Computed values

harmonic transition-state theory on rev-vdW-DF2 run on breakdown of Ru(CH2CHCHCH2)(CO)3 already adsorbed on ruthenium (0001) into Ru(CO)3* and CH2CHCHCH2* (remark: this method missed its lab check on barriers; a ligand is bound by another atom than usual) finished: log10 of the forward rate coefficient in s⁻¹ at 200 °C = 9.9, log10 of the forward rate coefficient in s⁻¹ at 300 °C = 10.5, log10 of the forward rate coefficient in s⁻¹ at 400 °C = 10.9, common logarithm of the rate constant of the back reaction in s⁻¹ per site, at 300 °C and unit coverages = 8.8
harmonic transition-state theory on RPBE//rev-vdW-DF2 run on reaction Ir(EtCp)(chd)* → Ir(cyclo[C(CHCH3)CHCHCHCH])(chd)* + H* on Ir(211) precovered with 7.7 CO per nm², 1.82 nm² cell, chd: 1,3-cyclohexadiene (remark: an adsorbate's ring lies on the surface, and has nearly left its metal; the barrier may be far too high, as the path may not begin at the reactant's lowest pose; may be too fast, as any rise to the separated fragments isn't counted; the reactant is unbound in this method, so this means little) finished: log10 of the forward rate coefficient in s⁻¹ at 200 °C = -10.0, log10 of the forward rate coefficient in s⁻¹ at 300 °C = -6.1, log10 of the forward rate coefficient in s⁻¹ at 400 °C = -3.3
harmonic transition-state theory on RPBE//rev-vdW-DF2 run on CHOH(ads) → COH(ads) + H(ads) on the Rh(100) surface finished: log10 of the forward rate coefficient in s⁻¹ at 200 °C = 11.0, log10 of the forward rate coefficient in s⁻¹ at 300 °C = 11.4, log10 of the forward rate coefficient in s⁻¹ at 400 °C = 11.7, common logarithm of the rate constant of the back reaction in s⁻¹ per site, at 300 °C and unit coverages = 4.1